With HSE06 on r2SCAN geometries, we obtain for Be-doped InP (F-43m, 6.1×10²⁰ cm⁻³, 3.12% of In sites substituted) (ordered doping with neutral centers, lattice parameters constrained to undoped r2SCAN+rVV10 values, excluding spin-orbit coupling) (remark: this method missed its lab check) a calculated Δ(EC − EV) of the pristine host with the same density p of jellium-compensated holes of -0.007 eV, a blue shift of the absorption edge of the undoped host at the same hole concentration in jellium of 0.332 eV, a hole optical effective mass (undoped host, same hole concentration, jellium background) of 0.495 m0 and an unscreened plasmon energy of the undoped host at matched hole density in a homogeneous neutralizing background of 1.31 eV.

With r²SCAN, we obtain for Se-doped GaAs (F-43m, 3.4×10²⁰ cm⁻³, 1.56% of As sites substituted) (without spin-orbit coupling, periodic arrangement of neutral dopant atoms, undoped bulk r2SCAN cell dimensions) (remark: the same calculation in HSE06 missed its lab check) a calculated bandgap shift of the undoped host with the same number of added electrons and a uniform compensating background of -0.002 eV.